{"compound": "In2NCl", "system": "atomically thin sheet", "method": "DFT-PBE", "ionization energy [eV]": 5.57}
{"compound": "W2S3Se", "system": "atomically thin sheet, uniaxially strained by -1.5% along a shortest lattice vector", "method": "DFT-r2SCAN", "remark": "doubtful", "ionization energy [eV]": 5.46}
{"compound": "InGaS2", "system": "atomically thin sheet", "method": "DFT-PBEsol", "remark": "doubtful", "ionization energy [eV]": 6.55}
{"compound": "MoTe2", "system": "atomically thin sheet, in-plane εxx = εyy = -0.5%", "method": "DFT-r2SCAN", "ionization energy [eV]": 5.05}
{"compound": "Sn3S4Se2", "system": "sheet", "method": "DFT-PBEsol", "remark": "doubtful", "ionization energy [eV]": 6.12}
{"compound": "Zn2PBr", "system": "sheet", "method": "DFT-PBE", "remark": "doubtful", "ionization energy [eV]": 4.23}
{"compound": "Ga4SeS3", "system": "atomically thin sheet, uniaxial strain of +1.6% in the sheet plane, transverse to the shortest primitive vector, no Poisson relaxation", "method": "HSE06@PBE", "remark": "doubtful", "ionization energy [eV]": 6.57}
{"compound": "In2SeS", "system": "atomically thin sheet", "method": "PBE+D4", "remark": "doubtful", "ionization energy [eV]": 6.09}
{"compound": "PbO", "system": "sheet", "method": "DFT (LDA)", "ionization energy [eV]": 5.09}
{"compound": "ZrTiSeS3O2", "system": "atomically thin sheet, in-plane εxx = εyy = +2%", "method": "DFT-HSE06", "remark": "doubtful", "ionization energy [eV]": 6.03}
{"compound": "PbS", "system": "atomically thin sheet", "method": "LAK", "remark": "doubtful", "ionization energy [eV]": 7.27}
{"compound": "InCl3", "system": "atomically thin sheet, using the InBr3 cell parameters", "method": "BLYP", "ionization energy [eV]": 7.81}
{"compound": "HfNI", "system": "atomically thin sheet, in-plane εxx = εyy = -1%", "method": "HSEsol", "ionization energy [eV]": 5.45}
{"compound": "Hf2TeSeS2", "system": "atomically thin sheet, in-plane εxx = εyy = +0.5%", "method": "WC", "ionization energy [eV]": 5.60}
{"compound": "In3Al2GaSe6", "system": "atomically thin sheet", "method": "HSE06@PBE", "remark": "doubtful", "ionization energy [eV]": 6.62}
{"compound": "BiInBr6", "system": "atomically thin sheet, in-plane εxx = εyy = +4.8%", "method": "DFT (LDA)", "ionization energy [eV]": 7.14}